Calculated properties

compound, space group, functional, shear modulus [GPa], Young's modulus (Y) [GPa]
Zn3As2O6, Pbam, DFT (PBEsol), 19, 50
Be3ReO2(OH)N2, Pm, r2SCAN+rVV10, 120, 303
MnSe2O7, C2/c, r2SCAN+U+rVV10, 16, 40
InTiTaO6, P312, DFT (r2SCAN), 88, 227
W7PoO24, P-1, r2SCAN+U, 56, 126
Li5Ag4AuSc6In4O20, C2/m, DFT (r2SCAN), 40, 107
Ta4Mo2Ni16Ge7, I4/mmm, DFT (r2SCAN), 85, 225
MgIn10SnTe12Se6, P1, r2SCAN+rVV10, 12, 31